formula, space group, system, experiment, theory, remark, surface energy [J/m²]
wurtzite mercury telluride, -, "(101̄0) surface plane, 8.0 Å thick", -, DFT (PBE), -, 0.09
BAl₂As₂Sb, Imm2, "(100) surface plane, 7.8 Å thick", -, PBE+D3(BJ), doubtful: it includes the strain energy of another functional's geometry, 0.96
FeCo2, P-6m2, "(11-20) surface, 7.3 Å film", -, SevenNet-0 (machine-learned potential), -, 2.16
CdZn2Se3, P3m1, "(11-20) surface, 6.1 Å film", -, PET-OMAD-S (machine-learned potential), -, 0.37
NaHg₂, P6/mmm, "(101̄0) surface plane, 13.5 Å thick", -, DFT (PBE), -, 0.38
CoNiAl₂, P2₁, "(100) surface plane, 9.1 Å thick", -, EAM (force field), -, 2.50
GaAl₂As₂P, Cm, "(010) surface plane, 8.0 Å thick", -, MS2, doubtful: it includes the strain energy of another functional's geometry, 0.87
InAuNiSn, P3m1, "(112̄0) surface plane, 8.4 Å thick", -, vdW-DF2, doubtful: it includes the strain energy of another functional's geometry, 0.63
Ni₂GeSi, Pmc2₁, "(010) surface plane, 16.9 Å thick", -, BLYP, doubtful: it includes the strain energy of another functional's geometry, 1.29
gamma-TiCu, -, "(101) surface plane, 8.3 Å thick", -, DFT (PBEsol), -, 2.71
CuPt-ordered InAlP2, R3m, "(11-20) surface, 8.0 Å film", -, PBE+D3(BJ), doubtful: it includes the strain energy of another functional's geometry, 0.91
AgLiCl₂, R3̄m, "(101̄0) surface plane, 8.6 Å thick", -, revTPSS, doubtful: it includes the strain energy of another functional's geometry, 0.22
AgBiPI, R3m, "(11-20) surface, 4.1 Å film", -, PBEsol+D3(BJ), doubtful: it includes the strain energy of another functional's geometry, 0.68
wurtzite magnesium telluride, -, "(101̄0) surface plane, 16.0 Å thick", -, DFT-LDA, doubtful: it includes the strain energy of another functional's geometry, 0.38
Ta2NbRu3, P4/mmm, "(110) surface, 8.6 Å film", -, DFT (PBEsol), -, 2.52
PbCdSeTe, R3m, "(11-20) surface, 4.4 Å film", -, DFT-LDA, doubtful: it includes the strain energy of another functional's geometry, 0.25
tetragonal tungsten disilicide, I4/mmm, "(001) surface plane, 7.8 Å thick", -, revPBE, doubtful: it includes the strain energy of another functional's geometry, 2.35
FeAl, Pm-3m, "(110) surface, 4.1 Å film", -, DFT (PBE), -, 1.77
InGa₂AlAs₄, R3m, "(112̄0) surface plane, 8.3 Å thick", -, PET-OMAD-S (machine-learned potential), -, 0.60
CoAl2, P-3m1, "(10-10) surface, 4.8 Å film", -, EAM (force field), -, 2.05
Hf₄AuCu, C2/m, "(100) surface plane, 5.7 Å thick", -, PET-OMAD-S (machine-learned potential), -, 2.50
MoMn, Cmmm, "(010) surface, 8.5 Å film", -, WC, doubtful: it includes the strain energy of another functional's geometry, 2.99
wurtzite zinc sulphide, P6₃mc, "(101̄0) surface plane, 9.8 Å thick", -, DFT (PBEsol), -, 0.47
SrSiN₂, P2₁/c, "(010) surface plane, 7.3 Å thick", -, PET-OMat-S+D3(BJ) (machine-learned potential), -, 1.83
β-Si3N4, P63/m, "(0001) surface, 5.8 Å film", Si3N4 (phase not stated): mean surface energy 1.8 J/m² (clean powder surface), DFT (PBE), doubtful: it includes the strain energy of another functional's geometry, 2.57
GeSn₂N₄, P2₁/m, "(010) surface plane, 6.6 Å thick", -, vdW-DF-cx, doubtful: it includes the strain energy of another functional's geometry, 1.64
Mg₃Zn₂O₅, C2/m, "(100) surface plane, 8.7 Å thick", -, DFT (PBE), -, 2.38
NaLiGa2Te4, I-4, "(100) surface, 13.5 Å film", -, DFT (PBEsol), -, 0.33
ScInN2, P4/mmm, "(110) surface, 9.1 Å film", -, SCAN, doubtful: it includes the strain energy of another functional's geometry, 1.11
Co₂FeAl, Fm3̄m, "(110) surface plane, 6.0 Å thick", -, WC, doubtful: it includes the strain energy of another functional's geometry, 2.79
D023-ZrGa3, I4/mmm, "(100) surface, 6.0 Å film", -, PET-OMat-S (machine-learned potential), -, 1.25
Cu₂GaAlO₄, P3̄m1, "(101̄0) surface plane, 12.6 Å thick", -, DFT (PBEsol), -, 0.89